Simulation summary

r2SCAN predicts that an In atom (bonded to 5 O; to 6 O without the defect; 3.51 Å from the defect) at interstitial H (charge -1; as a hydroxyl; nearest metals In at 2.5 Å, In at 2.6 Å, In at 2.7 Å, Ga at 2.8 Å and Ga at 3.1 Å) in In-Ga-O in the amorphous phase (In:Ga at. ratio 2:1) (remark: such values missed their lab check, which had only other elements; a learned potential made the glass; metals trap two of the electrons, and in HSE06 such forms are almost never as stable as charge +1; includes a lasting rearrangement of the glass) has an indium-115 quadrupolar coupling C_Q of 171 MHz and a quadrupolar asymmetry of 0.71.
HSE06 on r²SCAN geometries gives an In atom (bonded to 6 O at 2.07 to 2.32 Å) in amorphous oxide with a metal composition of In:Ga:Zn = 3:2:1 (defect-free quenched configuration #6) (remark: such values missed their lab check, which had only other elements; a learned potential made the glass) an indium-115 quadrupolar coupling C_Q of -267 MHz.